[transition-state theory on r2SCAN+rVV10] pristine Pt(111), tris(acetylacetonato)ruthenium adsorbed, surface cell area 1.67 nm² (remark: its electronic state is in doubt; the adsorbed molecule has a nearly broken bond): Arrhenius activation energy Ea,des for desorption of the intact molecule, T = 250 °C = 3.04 eV, log10(A_des / s⁻¹) for molecular desorption at 250 °C = 21.7, log10 of the molecular desorption rate constant in s⁻¹ at 150 °C = -14.5, log10 of the molecular desorption rate constant in s⁻¹ at 250 °C = -7.6, log10 of the molecular desorption rate constant in s⁻¹ at 350 °C = -2.9, log10 of the molecular desorption rate constant in s⁻¹ at 450 °C = 0.5
[transition-state theory on r2SCAN+rVV10] H/Si0.5Ge0.5(100)-(2×1) (two H per dimer, one on each atom), MoOCl4 adsorbed, surface cell area 1.22 nm² (remark: not checked against measurements; an electron probably moves on adsorption; one random arrangement of the alloy): Arrhenius activation energy Ea,des for desorption of the intact molecule, T = 250 °C = 0.77 eV, log10(A_des / s⁻¹) for molecular desorption at 250 °C = 16.6, log10 of the molecular desorption rate constant in s⁻¹ at 150 °C = 7.4, log10 of the molecular desorption rate constant in s⁻¹ at 250 °C = 9.2, log10 of the molecular desorption rate constant in s⁻¹ at 350 °C = 10.3, log10 of the molecular desorption rate constant in s⁻¹ at 450 °C = 11.2